First-principles data

| crystal | space group | case | theory | remark | result |
|---|---|---|---|---|---|
| VRuAs | F-43m, #216 | Sn_As center | r2SCAN with HSE06 band edges | - | (0/1-) defect level above the top of the valence band 0.01 eV; (0/1-) defect level below the bottom of the conduction band 1.16 eV |
| K2Zr(BO3)2 | R-3m, #166 | H_i center | r2SCAN with HSE06 band edges | - | (1+/1-) defect level above the top of the valence band 3.26 eV; (1+/1-) defect level below the bottom of the conduction band 2.04 eV |
| ZnGaAsS | R3m, #160 | V_Ga center | r2SCAN with HSE06 band edges | further charges may be stable | (1+/1-) defect level above the top of the valence band 0.54 eV; (1+/1-) defect level below the bottom of the conduction band 1.38 eV; (1-/2-) defect level above the top of the valence band 0.79 eV; (1-/2-) defect level below the bottom of the conduction band 1.13 eV; (2-/3-) defect level above the top of the valence band 1.37 eV; (2-/3-) defect level below the bottom of the conduction band 0.55 eV |
| spinel Y2MgSe4 | - | Y_i center | r2SCAN+rVV10 with HSE06 band edges | further charges may be stable | (3+/2+) defect level above the top of the valence band 1.60 eV; (3+/2+) defect level below the bottom of the conduction band 0.57 eV; (2+/1+) defect level above the top of the valence band 2.07 eV; (2+/1+) defect level below the bottom of the conduction band 0.10 eV; (1+/0) defect level above the top of the valence band 2.13 eV; (1+/0) defect level below the bottom of the conduction band 0.04 eV |